DFT results

## copper zinc oxide (CuZnO2) (No. 160)
revPBE results
average DOS within approximately ±0.4 eV of the Fermi level: 0.698 states/eV per atom
relative energy vs. P-4m2 ordering: -15.27 meV/atom

## zinc zirconium titanium oxide (Zn2ZrTiO6) (No. 146)
SevenNet-l3i5 (machine-learned potential) results
elastic stiffness c11: 257.4 GPa
elastic stiffness c12: 142.6 GPa
elastic stiffness c13: 80.25 GPa
elastic stiffness c33: 182.5 GPa
elastic stiffness c44: 13.81 GPa

## CdZrO3 (R3c), +1% biaxial strain in the (10-10) plane
HSE06@PBE results
computed VBM–CBM gap: 4.10 eV

## Pt2Ir2GeSi3 (No. 6)
PBE results
mean atomic volume: 15.3 Å³ per atom